| Compound | Symmetry | System | Theory | Result |
|---|---|---|---|---|
| CdHg3S2Te2 | R3m | (11-20) surface, 8.7 Å film | HISS | calculated band gap 1.9 eV |
| TaMoN | Cm | - | HISS | density of states within about 0.4 eV of the Fermi level 0.446 states/eV per atom |